Calculated properties

Hf6InN [R-3], (11-20) surface, 8.4 Å film; r2SCAN meta-GGA; surface energy σ 2.08 J m-2
tetragonal MoHfN [P4/nmm, no. 129]; r2SCAN meta-GGA; K_0 268 GPa
rhombohedral AlCu2Ni(11-20) slab [R3m, no. 160], t_film = 5.2 Å; r2SCAN meta-GGA; mean nearest-neighbor separation 2.388 angstrom; film thickness measured between the outermost atomic centers 4.224 angstrom; smallest interatomic separation 2.306 angstrom
monoclinic Zr8C3N2(110) slab [C2/m, no. 12], t_film = 5.6 Å; r2SCAN meta-GGA; work function 3.26 eV
rhombohedral Al3GaIn4Sb8 [R3m, no. 160], Cd atom occupying an In lattice site (CdIn) (site 1 of 2), 1 out of 8; HSE06 hybrid DFT (remark: doubtful: it includes the strain energy of another functional's geometry); substitution energy 0.71 eV
hexagonal NbBaO3 [P63/mmc, no. 194], vanadium atom occupying a Nb lattice site, 1 out of 8; r2SCAN meta-GGA; substitution energy -0.37 eV
hexagonal ScYCS(11-20) slab [P63mc, no. 186], t_film = 3.5 Å; HSE06 hybrid DFT; computed direct gap E_g,dir 2.034 eV
orthorhombic Co2Cr [Cmcm, no. 63]; GGA-PBEsol; average DOS within approximately ±0.2 eV of the Fermi level 1.117 states/eV per atom; G_H 157.0 GPa; VRH Young's modulus 399.8 GPa; isotropic Poisson ratio (VRH) 0.273; isotropic aggregate V_P 7.395 km/s; aggregate shear-wave velocity V_S 4.130 km/s